First-principles data

When the gas-phase dissociative ionization e⁻ + Ru(dmbd)(CO)3 → Ru(dmbd)(CO)2⁺ + CO + 2 e⁻ (dmbd: 2,3-dimethylbutadiene) is calculated with B2GP-PLYP-D3(BJ)//ωB97X-D3(BJ) (remark: not checked against measurements), the thermochemical threshold Eth(0 K) is 9.06 eV.
When the gas-phase ion-pair formation e⁻ + InMe(acac) → In(acac)⁺ + CH3⁻ + e⁻ (acac: acetylacetonato) is calculated with PBE0-D3(BJ)//ωB97X-D3(BJ) (remark: not checked against measurements), the thermochemical threshold Eth(0 K) is 8.59 eV.
When the dissociative attachment reaction e⁻ + [ZnCl₂]2(g) → ZnCl₂⁻(g) + ZnCl₂(g) is calculated with ωB97M-V//ωB97X-D3(BJ) (remark: not checked against measurements), the thermochemical threshold Eth(0 K) is -0.21 eV.
When the gas-phase dissociative ionization e⁻ + W(CO)2(NO) → W(CO)2 + NO⁺ + 2 e⁻ is calculated with CCSD(T)//ωB97X-D3(BJ) (remark: not checked against measurements; some of this molecule's thresholds have a large triples correction), the thermochemical threshold Eth(0 K) is 12.51 eV.